Computed values

## ordered RbLiSe0.25S0.25Te0.5 (space group #107)
PET-OMat-S (machine-learned potential) results
shear modulus (Hill average): 12.13 GPa
Young's modulus (Hill average): 29.99 GPa
highest zone-centre vibration of the computed cell: 355.8 cm⁻¹
energy of mixing from Rb2Li2SeTe and Rb2Li2STe in the P4mm structure: -0.625 meV/atom
Poisson's ratio (Hill average): 0.236
longitudinal speed of sound in a polycrystal: 3.181 km/s

## InNiRuZr (space group #216)
MACE-MPA-0 (machine-learned potential) results
shear modulus (Hill average): 39.07 GPa
Young's modulus (Hill average): 107.7 GPa
elastic constant C11: 169.2 GPa
elastic constant C12: 136.6 GPa
elastic constant C44: 69.17 GPa
Poisson's ratio (Hill average): 0.378

## Ag3AuGa2Ti2 (space group #99)
TM results
net moment: 0.2 μB per atom

## ordered W0.125Mo0.875 (space group #166), Nb-for-Mo substitution (Nb_Mo) (site 1 of 3), 1 out of 28
DFT (PBEsol) results
density of states within about 0.4 eV of the Fermi level: 0.627 states/eV per atom

## 1T-titanium ditelluride (space group #164), Al-for-Ti substitution (Al_Ti), 1 out of 9
HSE06+D3(BJ) results
density of states within about 0.4 eV of the Fermi level: 0.224 states/eV per atom

## Ra2Sn (space group #225)
PET-MAD-S 1.6 (machine-learned potential) results
bulk modulus: 20 GPa

## F2O6P2Ti (space group #164), two-dimensional crystal, 1 layer thick
DFT-LDA results
ionization potential: 8.0 eV

## Cd2SSe4TeZn4 (space group #8)
Stillinger-Weber (force field) results
shear modulus (Hill average): 34.11 GPa
Young's modulus (Hill average): 87.75 GPa
highest zone-centre vibration of the computed cell: 410.3 cm⁻¹
energy of mixing from Cd2Zn4STe5 and Cd2Zn4SSe5 in the Cm structure: 6.604 meV/atom
Poisson's ratio (Hill average): 0.286
longitudinal speed of sound in a polycrystal: 4.615 km/s